Calculated properties

Compound & Space group & Case & Functional & Electronic DOS in a window of about ±0.2 eV centered on the Fermi energy [states/eV per atom] \\
\hline
Nb6MnTl & Pm-3 & - & rMS-RPBEl & 0.672 \\
trigonal Sn$_3$Au$_3$CuAg & #156 & +3% biaxial strain in the (10-10) plane, other dimensions held & vdW-DF2 & 0.379 \\